{"formula": "B1-phase AlN with Sr occupying 8.33% and Ge occupying 8.33% of cation sites", "case": "zero pressure, one Al40Sr4Ge4N48 SQS", "xc": "r2SCAN meta-GGA", "remark": "the same calculation in r2SCAN+rVV10 missed its lab check", "energy relative to the wurtzite phase [meV per formula unit]": 502.3}